DFT results

alpha-aluminium oxide (R-3c, #167), Si_Al–Mg_Al pair, charge -1, spin 1/2, about C1 symmetry, nucleus: Mg with 6 O at 1.94 to 2.09 Å, part of the defect, 3.11 Å from the atom with the most spin
functional: DD-PBE0 on HSE06 geometries
remark: this charge is never the stable one; the isotropic part lacks core polarization
isotropic ²⁵Mg hyperfine coupling a: -0.21 MHz
axial ²⁵Mg hyperfine coupling b (A∥ = a + 2b): -0.09 MHz

CH3 on Rh(211) in the presence of preadsorbed acac (1.7 ligands/nm²), 1.78 nm² cell, acac: acetylacetonate
functional: optB88-vdW//rev-vdW-DF2
remark: the same calculation in rev-vdW-DF2 missed its lab check on clean surfaces
adsorption energy (negative if bound): -2.35 eV

cubic yttrium(III) oxide (Ia-3, #206), Si_Y–N_O pair, charge -1, spin 1/2, on the Y site with 6 O at a mean 2.28 Å, about C1 symmetry, nucleus: O with 4 Y at 2.22 to 2.38 Å, 2.38 Å from the atom with the most spin
functional: DFT-HSE06
remark: this charge is never the stable one
principal ¹⁷O hyperfine value (smallest in size): -14.2 MHz
principal ¹⁷O hyperfine value (middle in size): -14.7 MHz
principal ¹⁷O hyperfine value (largest in size): -23.8 MHz
core-polarization part of the isotropic ¹⁷O hyperfine coupling: 1.97 MHz

reaction Al(C2H5)3* → Al(C2H5)2* + C2H5* on Al-terminated γ-TiAl(110) precovered with 6.6 C2H5 per nm², surface cell area 1.37 nm²
functional: optB88-vdW//rev-vdW-DF2
remark: the same calculation in rev-vdW-DF2 missed its lab check on clean surfaces' barriers; the barrier may be too high, as the path starts above the reactants' lowest state; the saddle has no imaginary mode on a rigid slab; the surface itself rearranges; the layer rearranges into a higher form than its reference, and a lower one may exist; may include a further rebuilding of the surface
energy of the transition state relative to the gas-phase reactant: 2.50 eV

hafnium zirconate (HfZrO4) (Pc, #7), Y_Hf–Al_Zr pair, polar orthorhombic phase, Hf and Zr in alternate (001) planes, charge -2, atom: Y with 7 O at 2.14 to 2.41 Å, part of the defect
functional: PBEsol ΔSCF on r2SCAN geometries
remark: such values missed their lab check, which had only other elements
core-level Y 3d binding-energy shift (relative to Y on Hf's site at charge -1): -0.04 eV

clean (100) surface of TiN, C atom (in C9H21O3Ti; bonded to H, O and 2 C; one of 3 alike) of the adsorbed product of the step Ti(OiPr)4 → Ti(OiPr)3* + OiPr*, at a coverage of 0.86/nm²
functional: r2SCAN ΔSCF on r2SCAN+rVV10 geometries
remark: not checked against measurements; not fully relaxed in its magnetic state; the product may have lower forms
initial-state part of the C 1s shift (relative to C bonded to H, O and 2 C in gaseous Ti(OiPr)4, after adding the adsorbate-free surface's work function): 0.61 eV

hexagonal lanthanum(III) oxide, Si_La defect, charge 0, spin 1/2, about Cs symmetry, nucleus: La with 7 O at 2.37 to 2.84 Å, 3.92 Å from the atom with the most spin
functional: DFT-HSE06
remark: this charge is never the stable one; probably depends on the cell's size
net spin on the atom (in its Voronoi cell): 0.044 electrons
net p spin on the atom (in its PAW sphere): 0.001 electrons
net d spin on the atom (in its PAW sphere): 0.018 electrons
net f spin on the atom (in its PAW sphere): 0.006 electrons

an intermediate of the gas-phase insertion AlF3 + SiHCl → Al(SiHClF)F2, singlet, with both the old and the new bonds, off the path
functional: ωB97X-D3(BJ)
entropy at 298 K and 1 bar relative to the separated reactants: -152.6 J/(mol K)
Al-H distance (additional bond between the two reactants): 1.70 Å
Al-H Mayer bond order (additional bond between the two reactants): 0.48
total Hirshfeld charge on the first reactant's atoms: -0.09 e